Calculated properties

compound  symmetry  case  functional  remark  result
FePdNi4  C2/m  -  EAM (force field)  -  average volume per atom 11.8 Å3/atom
Ba3CrN3  P63/m  C substituting for N, 1 in 12  WC  doubtful: it includes the strain energy of another functional's geometry  substitution energy E_sub 2.94 eV
orthorhombic Mo1 Nb2 W2  Fmm2  (110) surface plane, 5.2 Å film  r2SCAN+SOC  doubtful: it includes the strain energy of another functional's geometry  E_surf 3.16 J m-2
Ga4Al2P3Sb3  P3m1  Zn substituting for Ga (site 4 of 4), 1 in 12  MACE-MPA-0+D3(BJ) (machine-learned potential)  -  substitution energy E_sub 0.11 eV